First-principles data

orthorhombic PtTh₂Si₃ (Imm2, no. 44) | r2SCAN+rVV10 | net magnetic moment 0.00 μB/atom
orthorhombic CsNO₂ (caesium nitrite) (Imm2, no. 44) | r2SCAN+rVV10 | theoretical band gap 2.85 eV
monoclinic PdPb₂F₆ (C2/m, no. 12) | r²SCAN | density 7.06 g/cm³ | energy above competing phases 22 meV/atom | cohesive energy 3.83 eV/atom
orthorhombic SnSr₃S (Pnma, no. 62), temperature: 1200 | PET-MAD, by classical dynamics at 300 K | linear thermal expansion at 300 K in dynamics under a universal potential 14.7 10⁻⁶/K
cubic Pd₃SrO₄ (Pm3̄n, no. 223) | r2SCAN+rVV10 | density 7.92 g/cm³ | energy above competing phases -99 meV/atom | cohesive energy 4.69 eV/atom | states at Fermi level 0.13 per eV per atom
Sc2HfO4I2 (P-3m1) | r2SCAN+D4 | energy above competing phases 101 meV/atom
silicon–silicon center in GaN | HSE06 with charge correction, and PBE+U band edges corrected to HSE06 | level above the valence edge 1.595 eV | luminescence energy 1.33 eV
CdTe:As (50% ZnTe, [As] = 10^18.2 cm⁻³, growth temperature 700 °C, anion share 0.1) | HSE (33% exact exchange) defect energies in mass action | log10 of the holes per cm³ 17.90 | log10 of the compensating charge per cm³ 17.01 | supersaturation -0.213 eV
hexagonal RhB (rhodium monoboride) (P6₃/mmc, no. 194), ion: H, by: interstitial, directions: 1 | r2SCAN (on a learned potential's structures, which DFT didn't relax again where its forces were small, with any size correction from that potential's own relaxations) | migration barrier for interstitial H 0.27 eV
matlockite-type yttrium oxide chloride | r²SCAN | density 4.59 g/cm³ | energy above competing phases 17 meV/atom | cohesive energy 6.18 eV/atom
ZrPtZn2 (Fm-3m) | r²SCAN | volume 15.6 Å³/atom
cubic InCe₃N (Pm3̄m, no. 221) | GGA-PBE | largest atomic moment 0.65 μB | magnetisation 0.23 T | size of the spin polarisation at Fermi level 25 % | lead of parallel spins over the best other order 25 meV per magnetic atom
NaYTe2 (R-3m), Na vacancy | a hydrogen-like model (on r2SCAN+rVV10's band mass) | defect's acceptor level, above the valence-band top 0.04 eV | defect's deepest level, from the nearer band edge 0.04 eV
orthorhombic NiSr₂O₃ (Immm, no. 71) | r2SCAN+U | density 5.53 g/cm³ | energy above competing phases 46 meV/atom
tetragonal FeMnSr₂O₆ (P4/mmm, no. 123), V_O (q = 0) | r2SCAN+U | change of the net moment by a vacancy 0.92 μB
−1.7% strained Si(111) with a mixed 2:1 CH₃/I termination | VASP (HSE06) | ionisation potential 4.74 eV | electron affinity 3.75 eV